Simulation summary

MoAu<sub>2</sub>Cu [P4mm] was studied in PBEsol+SOC, where its calculated E<sub>gap</sub> equals 0.00 eV.
Within v2-sregTM, PtAl<sub>5</sub> [C2/m] is found to have a calculated E<sub>gap</sub> of 0.00 eV.
Within HSE06, Ca<sub>2</sub>Sn<sub>3</sub>Al [Cm] (lattice fixed to that of Ca<sub>2</sub>Ga<sub>3</sub>Al) is found to have a calculated E<sub>gap</sub> of 0.00 eV.
Within HISS, Zr<sub>2</sub>MoAu [Fm-3m] (biaxially strained by +1% in the (001) plane) is found to have a calculated E<sub>gap</sub> of 0.00 eV.